the aqueous oxidation of the Ge-Ge bond of GeH2(OH)-GeH3 (a cluster model of germanium) by H2O2 with F⁻ (3 further explicit waters, etchant at 1 mol/L, its parts already together, one-step oxidation) was studied in ωB97M-V/SMD//B3LYP-D4 (remark: this method missed its lab check), where its electronic energy of the reactant complex relative to the separated reactants equals -42.3 kJ/mol, its electronic energy of the transition state relative to the separated reactants (2 Ge-O bonds form, Ge-Ge breaks, O-O breaks and H transfer) equals 89.1 kJ/mol and its electronic energy of the product complex relative to the separated reactants equals -414.5 kJ/mol.
Within ωB97M-V/SMD//B3LYP-D4, the aqueous wet-etch step in which two HF together break the Si-O bond of the SiO2 model Si(OSiH3)2(OH)-OH (associative mechanism, 3 additional explicit waters, preformed etchant complex at 1 mol/L) (remark: this method missed its lab check) is found to have an electronic energy of the reactant complex relative to the separated reactants of -36.4 kJ/mol, an electronic energy of the first transition state relative to the separated reactants (Si-F forms and H transfer) of -18.7 kJ/mol, an electronic energy of the first intermediate relative to the separated reactants (adduct) of -34.5 kJ/mol, an electronic energy of the second transition state relative to the separated reactants (H transfer) of -26.6 kJ/mol, an electronic energy of the second intermediate relative to the separated reactants (adduct) of -51.4 kJ/mol and an electronic energy of the third transition state relative to the separated reactants (Si-O breaks) of -37.4 kJ/mol.